compound; space group; method; VB1–VB2 splitting [eV]
C14H13IN2O5; Cc; r2SCAN+rVV10; 0.01
Sr2TmSbO6; P21/c; r²SCAN; 0.00
Cs4BeBi2; R-3m; r2SCAN+rVV10; 0.12
C13H12O4; P21; r2SCAN+rVV10; 0.00
C14H10N2O9Zn; C2/c; r2SCAN+rVV10; 0.00
C13H9N3O; Cc; r2SCAN+rVV10; 0.00
TlSr2TaO6; P21/c; r²SCAN; 0.00
Y2P4O13; C2221; r²SCAN; 0.00